Simulation summary

[HSE06] monoclinic MgGaAlTe2Se2 (C2): high-frequency dielectric constant ε_∞ = 6.16, index of refraction = 2.48, birefringence Δn = 0.033, sub-bandgap reflectance = 0.181, electronic part of the polarisability (α_el) = 30.2 Å³ per formula unit
[r²SCAN] LaRuSi3 (I4mm): unscreened plasma energy ħω_pl = 4.3 eV, square root of the mean-square Fermi velocity = 0.57 ×10⁶ m/s, logarithmic moment ω_ln of the Eliashberg function = 21 meV, Allen–Dynes root-mean-square phonon frequency ω_2 = 25 meV, λ⟨ω²⟩ = 300 meV², phonon energy at 50% of the integrated e-ph coupling strength λ = 20 meV
[r2SCAN+SOC] tetragonal MgNb2O6 (P4_2/mnm), conduction electrons: maximum power factor divided by relaxation time at 300 K = 15 ×10¹⁰ W/(m K² s), maximum power factor divided by relaxation time at 600 K = 30 ×10¹⁰ W/(m K² s), maximum power factor divided by relaxation time at 900 K = 42 ×10¹⁰ W/(m K² s)
[r²SCAN] tetragonal Sc2MgIr4Ga (P4/mmm): ħω_max = 45 meV
[r2SCAN+U and HSE06] monoclinic MgMn2Si4O12 (C2) (remark: signs depend on the cell's orientation): piezoelectric tensor component e34 = -0.04 C/m², piezoelectric tensor component e36 = -0.24 C/m²
[r2SCAN+SOC] cubic Ba2YNbO6 (Fm-3m), holes: maximum power factor divided by relaxation time at 300 K = 35 ×10¹⁰ W/(m K² s), maximum power factor divided by relaxation time at 600 K = 61 ×10¹⁰ W/(m K² s), maximum power factor divided by relaxation time at 900 K = 74 ×10¹⁰ W/(m K² s)
[r²SCAN] PbSb2O6-type SrSb2O6, evaluated at temperature T = 300 K: 50% thermal conductivity accumulation frequency = 77 cm-1, 90% thermal conductivity accumulation frequency = 273 cm-1
[r2SCAN+SOC] pilsenite (Bi4Te3) (R-3m), electrons (remark: The undoped crystal's own electrons and holes change the coefficient by 10 μV/K or more up to 10¹⁹ per cm³ at 300 K, up to 10²⁰ at 600 K and up to 10²⁰ at 900 K, and the second set's often at heavier doping and lower temperature too. Those values hang on the overlap, and on giving electrons and holes the same relaxation time. r2SCAN can close a real gap): S (600 K, doping 1e+18 cm⁻³) = -75 uV/K, S (600 K, doping 1e+19 cm⁻³) = -87 uV/K, S (600 K, doping 1e+20 cm⁻³) = -135 uV/K, S (600 K, doping 1e+21 cm⁻³) = -68 uV/K
[r2SCAN+rVV10] orthorhombic Ba3ThSe7 (Imm2): energy above hull (E_hull) = 0.0 meV per atom, cohesive energy of the solid = 4.82 eV/atom, density = 5.73 g/cm3, heat of formation with spin-orbit effects included = -1.919 eV/atom
[r²SCAN] orthorhombic Sr2Si: Sr a-axis RMS displacement at 298 K = 0.129 Å, rms displacement of Sr along the b axis at 298 K = 0.128 Å, r.m.s. amplitude of thermal vibration of Sr along the c-axis at T = 298 K = 0.121 Å, Si a-axis RMS displacement at 298 K = 0.123 Å, rms displacement of Si along the b axis at 298 K = 0.115 Å, r.m.s. amplitude of thermal vibration of Si along the c-axis at T = 298 K = 0.114 Å
[r²SCAN] tetragonal MgGaRhO4 (P4_122): rms vibrational amplitude of magnesium along a single axis at T = 298 K = 0.070 Å, rms vibrational amplitude of gallium along a single axis at T = 298 K = 0.062 Å, rms vibrational amplitude of rhodium along a single axis at T = 298 K = 0.052 Å, rms vibrational amplitude of oxygen along a single axis at T = 298 K = 0.068 Å
[HSE06+SOC] monoclinic LaSnF7 (P2_1/c), conduction electrons: maximum power factor divided by relaxation time at 300 K = 3.6 ×10¹⁰ W/(m K² s), maximum power factor divided by relaxation time at 600 K = 9.3 ×10¹⁰ W/(m K² s), maximum power factor divided by relaxation time at 900 K = 13 ×10¹⁰ W/(m K² s)
[r2SCAN+rVV10] rhombohedral Tl(IO3)3 (R-3) (remark: without LO-TO splitting): top zone-centre optical mode = 805 cm-1
[HSE06+SOC] antiperovskite Sc3AlC (Pm-3m): intrinsic carrier density at 300 K = 1.4e+20 cm⁻³, intrinsic carrier density at 600 K = 1.9e+20 cm⁻³, intrinsic carrier density at 900 K = 2.6e+20 cm⁻³
[r2SCAN+rVV10] ScInS3 (Cmc21), at 600 K: median group velocity v_g of the heat carriers in the most thermally resistive direction = 1.7 km/s, median lifetime of phonons carrying heat along the worst-conducting direction = 33 ps
[r2SCAN+SOC] rhombohedral B6O (R-3m), holes: S (900 K, doping 1e+18 cm⁻³) = 710 uV/K, S (900 K, doping 1e+19 cm⁻³) = 512 uV/K, S (900 K, doping 1e+20 cm⁻³) = 319 uV/K, S (900 K, doping 1e+21 cm⁻³) = 162 uV/K